Computed values

Hg$_{4}$Zn$_{4}$Se$_{3}$STe$_{4}$ (No. 6) / GGA-PBE / enthalpy of mixing ΔH$_{mix}$ from the R3m end members HgZnSTe and HgZnSeTe: -1.431 meV atom⁻¹